Calculations on Ag4Zn2SiGeSe4Te4 in C2 with HSE06 yield a density of 5.608 g/cm³, a mean distance to the nearest neighbour of 2.506 Å, a lattice constant a of 8.791 Å, a lattice constant b of 11.44 Å, a lattice constant c of 8.770 Å and a β of the conventional cell of 91.52 °.